Calculated properties

SnSi6 (C2/m), neutral Li in an interstitial position, 42-atom cell, Sn-rich
functional: MACE-MPA-0 (machine-learned potential)
defect formation enthalpy ΔHf: -0.02 eV

SrTeF6 (C2/m), (010) face, 9.5 Å film
functional: HISS+SOC
ionization potential (IP): 7.60 eV

Cu2Ce2Mg (P4/mbm), (100) face, 3.9 Å film
functional: rev-vdW-DF2
total magnetic moment per atom: 0.46 μB/atom

V3C2 (P4/mbm)
functional: r2SCAN-L
ΔHf: -0.44 eV atom⁻¹

SnPdAu2 (I-4m2), (100) face, 4.1 Å film
functional: HSE12s
remark: doubtful
vacuum work function: 4.58 eV

Sn2NiCu3Ag2 (Pmm2), neutral Cu antisite on the Sn site (site 1 of 2), 32-atom cell
functional: r2SCAN+rVV10
density of states N(E) averaged over approximately EF ± 0.4 eV: 0.367 states/eV per atom

Hg2Zn2STe3 (Cm)
functional: PET-OMat-S (machine-learned potential)
average volume per atom: 30.7 Å3/atom

ScYN2 (I4_1/amd), (001) face, 7.0 Å film
functional: HSE06
E_vac − E_CBM: 2.41 eV

Al4Pt4Ba, slab cut parallel to the (101) plane, about 8 Å thick (on the ordered crystal's own axes), with Zn for the outermost Al
functional: HSE06
vacuum work function: 4.20 eV

Al4Ru5Ti (P4/mmm), (110) face, 4.2 Å film
functional: r2SCAN
mean nearest-neighbour (NN) spacing: 2.535 Å
slab thickness between the outermost nuclei: 2.113 Å
shortest nearest-neighbor distance: 2.524 Å

scandium orthotantalate (ScTaO4) (I4_1/a)
functional: PBEsol
average high-frequency dielectric constant: 5.492
long-wavelength refractive index n∞ averaged over polarisation directions: 2.344
birefringence (ne − no): -0.112

CoTeI (P2_1/m), two-dimensional structure, 1 layer
functional: r2SCAN+rVV10
ionization potential (IP): 5.19 eV

ordered FeGe0.5Si0.5 (P4/mmm), Sb substitutional on Si, 1 in 8
functional: r2SCAN+SOC
remark: doubtful: the average over energy may be far from the value at the Fermi level itself, and can even change the other way
density of states N(E) averaged over approximately EF ± 0.4 eV: 0.596 states/eV per atom

MnAl6 (Cmcm), Au substituting for Mn, 1 in 4
functional: PBEsol
ΔE_sub: 0.94 eV

Y2MgO4 (Imma), neutral Y antisite on the Mg site, 28-atom cell
functional: BEEF-vdW
calculated widest DOS gap near the Fermi level EF: 3.824 eV
calculated highest occupied to lowest unoccupied eigenvalue gap: 0.000 eV

Pd5Ba (P6/mmm), Cu substitutional on Pd (8-fold site), 1 in 30
functional: r2SCAN
ΔE_sub: 0.13 eV

Y3Ge2 (P4/mbm)
functional: r2SCAN+SOC
density of states N(E) averaged over approximately EF ± 0.2 eV: 0.809 states/eV per atom

AlIr4Sr2Ge3 (P-4m2), neutral Ge monovacancy (4-fold site), 30-atom cell
functional: HSE03
density of states N(E) averaged over approximately EF ± 0.4 eV: 0.332 states/eV per atom

CuPt2Y (P4/mmm), neutral Cu antisite on the Y site, 32-atom cell, from the pure elements
functional: PBEsol
remark: doubtful
defect formation enthalpy ΔHf: 2.85 eV

Ni3PtCo2 (Amm2)
functional: r2SCAN
density of states N(E) averaged over approximately EF ± 0.2 eV: 1.059 states/eV per atom
electron spin polarization in an energy window around EF: -71.81 %
G_Hill: 85.23 GPa
Hill-averaged Young's modulus: 227.1 GPa
largest local spin magnetic moment μ_spin: 2.058 μ_B
VRH Poisson's ratio: 0.332

GdFeO3-type bismuth manganese trioxide, (100) face, 11.2 Å film
functional: PBEsol
density of states N(E) averaged over approximately EF ± 0.2 eV: 0.115 states/eV per atom
electron spin polarization in an energy window around EF: 100 %
largest local spin magnetic moment μ_spin: 3.315 μ_B

TiAg2 (P6/mmm), (10-11) surface, 8.9 Å film
functional: HSE06
density of states N(E) averaged over approximately EF ± 0.2 eV: 0.712 states/eV per atom

LuRb3F6 (C2/m), (010) face, 13.1 Å film
functional: PBEsol
ionization potential (IP): 6.56 eV

Mg2SnSiAs4 (I-4)
functional: LDA
direction-averaged hole mass mh (harmonic mean): 0.246 m₀